Calculations on the reaction N-H* + MoOCl4 → N-MoOCl3* + HCl on TiN(111) capped with a complete NH layer in place of the next N layer (cell footprint 0.93 nm², gas pressure set to 10 Pa) with transition-state theory on optB88-vdW//r2SCAN+rVV10 (remark: r2SCAN+rVV10 missed its lab check on sticking probabilities; its electronic state is in doubt; the path was followed in a higher electronic state; the saddle may be that of another motion) yield a log10 of the reverse rate constant in s⁻¹ (250 °C) of 6.5 and a log10 of the reaction probability per collision (250 °C) of -0.1.
With transition-state theory on r2SCAN+rVV10, we obtain for the reaction Hf(NMe2)4 → HfC8H24N4(H)* (in which the surface's O-H bond parts, with what it took from the surface in brackets; Hf(NMe2)4 = tetrakis(dimethylamido)hafnium) at a full inhibitor layer of benzotriazole (bound by benzotriazole + OH* → C6H4N3* + H2O; 4.2 per nm²) on amorphous HfO2 film surface with an areal OH density of 6.7/nm² (cell footprint 1.19 nm², gas pressure set to 10 Pa) (remark: not checked against measurements; a product has no bond to the surface, and might desorb; includes a rearrangement of the surface; one patch of a glass that a learned potential made; other bonds change too; the inhibitors move aside, over an unknown barrier; with estimated vibrations) a log10 of the reverse rate constant in s⁻¹ (250 °C) of -7.3.
With transition-state theory on optB88-vdW//r2SCAN+rVV10, we obtain for the reaction Mo(CO)6 → Mo(CO)5* + CO* at a full inhibitor layer of butanethiol (bound by BuSH → C4H9S* + ½ H2; 5.9 per nm²) on Mo(110) (clean surface) (cell footprint 1.54 nm², gas pressure set to 10 Pa) (remark: not checked against measurements; a higher saddle may lie on the way; from a constrained structure, not a true saddle; other bonds change too; the inhibitors move aside, over an unknown barrier; the top is only an upper limit; the top may be a constrained point on the way into the layer; with estimated vibrations) a log10 of the reverse rate constant in s⁻¹ (250 °C) of -8.6.
Calculations on the reaction O-H* + HfCp2Cl2 → O-Hf(C5H5)2Cl* + HCl (HfCp2Cl2 = dichlorobis(cyclopentadienyl)hafnium) on model ruthenium native oxide, disordered RuO2 on Ru(0001), OH density 3.8 per nm² (cell footprint 1.57 nm², gas pressure set to 10 Pa) with transition-state theory on optB88-vdW//r2SCAN+rVV10 (remark: r2SCAN+rVV10 missed its lab check on sticking probabilities; a lower path may exist; its electronic state is in doubt; one patch of a glass that a learned potential made) yield a log10 of the reverse rate constant in s⁻¹ (250 °C) of 9.7 and a log10 of the reaction probability per collision (250 °C) of 0.0.
With transition-state theory on r2SCAN+rVV10, we obtain for the reaction C4H3S* + H2O → thiophene + OH* at a full inhibitor layer of thiophene (bound by thiophene → C4H3S* + ½ H2; 4.7 per nm²) on Cu(111) (clean surface) (cell footprint 1.48 nm², gas pressure set to 10 Pa) (remark: this method missed its lab check on layers' densities and losses; a higher saddle may lie on the way; the reference surface relaxed to a lower form; the surface rearranged as it relaxed) a log10 of the reverse rate constant in s⁻¹ (250 °C) of -0.3 and a log10 of the reaction probability per collision (250 °C) of -9.2.
With transition-state theory on optB88-vdW//r2SCAN+rVV10, we obtain for the reaction Si-H* + RuO4 → Si-(RuO4·H)* on (110) face of silicon in which every outermost atom carries one hydrogen atom (cell footprint 1.25 nm², gas pressure set to 10 Pa) (remark: r2SCAN+rVV10 missed its lab check on sticking probabilities; a lower path may exist; a lower, reacted state exists) a log10 of the reverse rate constant in s⁻¹ (250 °C) of -9.1 and a log10 of the reaction probability per collision (250 °C) of -1.1.
Calculations on the reaction MoCl5 → MoCl4* + Cl* at a full inhibitor layer of C6H6 (bound by C6H6 → C6H5* + ½ H2; 2.7 per nm²) on W(110) (clean surface) (cell footprint 1.48 nm², gas pressure set to 10 Pa) with transition-state theory on optB88-vdW//r2SCAN+rVV10 (remark: not checked against measurements; each molecule is taken to wait as the bound ion; from a constrained structure, not a true saddle; the inhibitors move aside, over an unknown barrier; the rate leaves out the wait in a deeper state, so may be far too fast; the top may be a constrained point on the way into the layer; the top may be too high; with estimated vibrations) yield a log10 of the reverse rate constant in s⁻¹ (400 °C) of -2.2.
With transition-state theory on ωB97M-V//r2SCAN+rVV10, we obtain for the reaction CCTBA → Co2(CO)5(C6H10)* + CO (CCTBA = dicobalt hexacarbonyl tert-butylacetylene) on amorphous Si3N4, surface groups: 4.3 NH2/nm² + 4.3 NH/nm² (cell footprint 1.16 nm², gas pressure set to 10 Pa) (remark: r2SCAN+rVV10 missed its lab check on sticking probabilities; a lower, reacted state exists; its edge-sharing tetrahedra may be unusually reactive; its electronic state is in doubt; one patch of a glass that a learned potential made; the reference surface relaxed to a lower form; the slab has a lower form) a log10 of the reverse rate constant in s⁻¹ (250 °C) of 7.7 and a log10 of the reaction probability per collision (250 °C) of -7.2.